Computed values

| formula | system | method | remark | result |
|---|---|---|---|---|
| hydroxylated α-Al2O3(0001), with 15.3 bridging OH per nm² | surface O atom (bonded to 2 Al, and to Al of the adsorbate; accepting an H bond from O; 0.1 Å below the adsorbate-free surface's top heavy atom) beside the adsorbed product of the step O-AlMe(OiPr)* + H2O → O-Al(OH)(OiPr)* + CH4 (earlier: AlMe2(OiPr) monomer binds at O-H and loses Me as CH4), coverage 0.73 per nm² | r²SCAN ΔSCF on r²SCAN+rVV10 geometries | its lab check passed, but had no case like this; the product may have lower forms | O 1s BE (vs. E_vac of the adsorbate-free surface, one-point calibration to experiment) 533.87 eV; ΔE_B(O 1s) relative to the substrate line -0.37 eV; initial-state term of ΔE_B(O 1s) relative to the substrate line -0.73 eV; final-state contribution to the O 1s core-level shift relative to the substrate peak 0.36 eV |
| amorphous SiO2 with a surface OH density of 4.1 nm⁻² | surface O atom (bonded to H and Si, and to B of the adsorbate; donating an H bond to O; 0.2 Å below the adsorbate-free surface's top heavy atom) beside intact adsorbed BCl3, 0.69 nm⁻² coverage | PBEsol ΔSCF on r²SCAN+rVV10 geometries | its lab check passed, but had no case like this; one small patch, and a learned potential made the glass; the surface is metastable, as it has a lower form | O 1s BE (vs. E_vac of the adsorbate-free surface, one-point calibration to experiment) 539.65 eV; ΔE_B(O 1s) relative to the substrate line 1.49 eV |
| bare monoclinic HfO2(-111) | surface O atom (bonded to 2 Hf, and to Si of the adsorbate; level with the adsorbate-free surface's top heavy atom) beside the adsorbed product of the step SiMe3Cl → SiMe3* + Cl*, coverage 0.76 per nm² | PBEsol ΔSCF on r²SCAN+rVV10 geometries | its lab check passed, but had no case like this; the product may have lower forms | O 1s BE (vs. E_vac of the adsorbate-free surface, one-point calibration to experiment) 536.16 eV; ΔE_B(O 1s) relative to the substrate line 0.51 eV |